Computed values

| crystal | system | theory | result |
|---|---|---|---|
| Ru(η5-C5H5)2 adsorbed on clean Al(111) | molecularly adsorbed at 0.91 per nm² | r2SCAN+rVV10 | shortest adsorbate-surface C(ads)···Al(surf) contact (non-bonded) 3.42 angstrom |
| C₂H₂ adsorbed at the fluorinated (0001) face of α-Al₂O₃, 15.3 bridging F per square nanometre | molecularly adsorbed at 0.73 per nm² | r2SCAN+rVV10 | shortest adsorbate-surface C(ads)···Al(surf) contact (non-bonded) 3.73 angstrom; largest C-H bond length change, adsorbed minus free molecule 0.001 angstrom; maximum change in C–C bond length upon adsorption 0.000 angstrom |